Calculated properties

WOCl4 on Ir(111) bearing a (2×2) quarter layer of O at fcc sites, undissociated, 0.98 molecules/nm² by r2SCAN+rVV10 (remark: partly dissociated, with a bond stretched by over 18%; at best metastable, as a reacted form is lower in r2SCAN+rVV10; a bond of the surface opens) → shortest Cl_ads–Ir_surf bond distance 2.34 Å, shortest W_ads–O_surf bond distance 1.80 Å, largest-magnitude change in W-Cl bond length on adsorption (signed) 0.537 Å, largest-magnitude change in W-O bond length on adsorption (signed) 0.014 Å